We ran DFT-PBEsol on Bi substituting for Al in YRu3Al2 in P6/mmm (1 in 12) (remark: doubtful: the average over energy may be far from the value at the Fermi level itself, and can even change the other way) and found that its density of states within about 0.4 eV of the Fermi level is 1.107 states/eV per atom.

When a 2D sheet of titanium tin selenide TiSnSe4 in Pmn2_1, #31 (4-layer) is calculated with rVV10, the work function is 5.85 eV.

When the (0001) face of tantalum germanide TaGe2 in P6_222, #180 (4.5 Å thick film) is calculated with DFT-PBE, the density of states within about 0.2 eV of the Fermi level is 0.601 states/eV per atom.

We ran DFT-PBE on the platinum palladium nickel silicide PtPdNi2Si4 in Pm, #6 and found that its density of states within about 0.4 eV of the Fermi level is 0.311 states/eV per atom.

When the cobalt nickel silicide CoNiSi2 in Pmm2, #25 is calculated with DFT (LDA), the net moment is 0.07 μB/atom.

We ran DFT-PBEsol on TiSi3O8 in P3m1, #156 (remark: doubtful) and found that its mean electron mass is 4.37 m_e.

We ran DFT-PBEsol on the (0 0 1) face of fcc Fe in Fm-3m, #225 (5.2 Å thick film) (remark: not the ground state) and found that its net moment is 2.67 μB/atom.

We ran DFT-PBEsol on the C_{P} defect in B6PN5 in P31m, #157 (x_C = 16.7%) and found that its lattice constant a is 4.582 Å, its lattice constant c is 4.386 Å, its mean distance from the doped site to its 4 nearest neighbours is 1.618 Å and its change in volume per atom is -1.944 %.

We ran optB88-vdW on the V_{Al}^0 defect (next to 8 Al and 4 W) in intermetallic NbWAl6 in P4/mmm, #123 (relative to the pure elements, supercell of 32 atoms) (remark: doubtful: it includes the strain energy of another functional's geometry) and found that its defect formation energy is 0.00 eV.

We ran GFN1-xTB (tight binding) on the V_{Ge}^0 defect (site 1 of 2) in ordered Ge0.2Si0.8 in Cm, #8 (30 atoms per supercell) and found that its computed gap between filled and empty levels is 0.000 eV.

When NaSbO2 in C2/c, #15 is calculated with MACE-MPA-0 (machine-learned potential), the bulk modulus is 37 GPa.

We ran MS2 on the P_{Si} defect (next to 4 Si) in GeSi2 in P3m1, #156 (substitution level 1/16) (remark: doubtful: the moment doesn't fit the electron count, so bands are partly filled on this k-mesh) and found that its computed widest gap near the Fermi level is 0.530 eV and its computed gap between filled and empty levels is 0.000 eV.

We ran DFT-PBEsol on intermetallic WRh3 in P6_3/mmc, #194 and found that its lattice constant a is 5.450 Å, its lattice constant c is 4.337 Å, its density is 14.66 g/cm³, its mean distance to the nearest neighbour is 2.679 Å and its shortest distance between two atoms is 2.679 Å. In the lab, it shows a = 5.453, c = 4.35 Å (MgCd3 type, ordered by annealing at 1200 C, X-ray diffraction).

We ran DFT-PBE on the (1 0 0) face of Zr6CN5 in C2/m, #12 (4.9 Å thick film) and found that its surface energy is 2.59 J/m2.

We ran DFT-PBEsol on Ta in Im-3m and found that its density of states within about 0.2 eV of the Fermi level is 1.302 states/eV per atom and its mean Fermi velocity is 6.134 10⁵ m/s.

We ran HSEsol on the (1 0 0) face of ordered Hf0.5Ti0.5O2 in Pmn2_1, #31 (5.9 Å thick film) and found that its computed band gap is 5.73 eV. In experiments on Hf0.5Ti0.5O2 (orthorhombic, Pbcn), the optical gap is 3.42 eV (film, annealed, indirect allowed transition, XPS Hf:Ti 0.38:0.62, optical absorption).

We ran PET-OMat-S (machine-learned potential) on the (11-20) face of ordered InP0.6As0.4 in R3m, #160 (8.4 Å thick film) and found that its surface energy is 0.50 J/m2.

We ran DFT-PBEsol on Sr4Au4AsPBi2 in Imm2 and found that its computed band gap is 0.00 eV.

We ran DFT (LDA) on the (100) surface of HfWO4 in Pmn21 (9.1 Å film) and found that its density of states within about 0.2 eV of the Fermi level is 0.238 states/eV per atom.

We ran DFT-PBEsol on the (11-20) face of yttrium aluminum oxide YAlO3 in R-3c, #167 (10.5 Å thick film) and found that its computed band gap is 4.13 eV.

We ran revPBE on fluorite-type CoSi2 in Fm-3m, #225 and found that its density of states within about 0.2 eV of the Fermi level is 0.339 states/eV per atom and its mean Fermi velocity is 7.495 10⁵ m/s.

When FeCo2O4 in Fd-3m is calculated with DFT-PBE, the volume is 9.7 Å³/atom.

We ran r²SCAN+D4 on a 2D sheet of Sb2Te3 in R-3m, #166 (2-layer) and found that its electron affinity is 4.17 eV.

We ran rVV10 on the Al_{Ge} defect (site 2 of 3) in Ge3Bi2Te6 in Cm, #8 (substitution level 1/9) and found that its lattice constant a is 7.504 Å, its lattice constant b is 4.332 Å, its lattice constant c is 21.96 Å, its mean distance from the doped site to its 3 nearest neighbours is 2.796 Å and its change in volume per atom is -0.510 %.

When the Ge_{Al} defect (next to 8 Al and 4 Mo) in intermetallic NbMoAl6 in P4/mmm, #123 (substitution level 1/24) is calculated with SevenNet-l3i5 (machine-learned potential), the substitution energy is 0.25 eV.

We ran DFT-PBEsol on Cd8SeSTe6 in Cm, #8 and found that its mean distance from Se to its 4 nearest neighbours is 2.666 Å and its mean distance from S to its 4 nearest neighbours is 2.575 Å.

When the (110) surface of CaBrCl in P2/m (14.2 Å film) is calculated with HSE06@PBE, the ionization energy is 7.79 eV.

We ran DFT (LDA) on the iridium palladium nickel silicide Ir2PdNi3Si3 in Amm2, #38 and found that its density of states within about 0.4 eV of the Fermi level is 0.474 states/eV per atom.

We ran vdW-DF-C09 on the (11-20) face of scandium aluminum oxide ScAlO3 in R3c, #161 (7.6 Å thick film) and found that its ionization energy is 6.64 eV.

When the (0 1 0) face of ordered Ga0.5Al0.5As in Cm, #8 (8.0 Å thick film) is calculated with HSE06@PBE, the computed band gap is 1.68 eV.

When MgCd2C3N6 in C2/m is calculated with DFT (r2SCAN), the volume is 12.4 Å³/atom.

When intermetallic Al3Ni2 in R-3m, #166 is calculated with DFT-PBE (remark: doubtful: it includes the strain energy of another functional's geometry), the energy of formation is -0.34 eV/atom. Experiment gives Al3Ni2 (δ, P-3m1) a formation enthalpy of -282.6 kJ/mol.